tetragonal RbZn₄P₃ (space group P4/mmm) was studied in r2SCANh, where its E_f equals -0.43 eV/atom.
Within r2SCAN+rVV10, trigonal SrBrCl (space group P3m1) is found to have an E_f of -2.59 eV/atom.
MgSiH3F9 (space group R3) was studied in r²SCAN, where its E_f equals -2.74 eV/atom.
Within HSE, orthorhombic BaCaLu₂O₅ (space group Cmcm) is found to have an E_f of -3.26 eV/atom.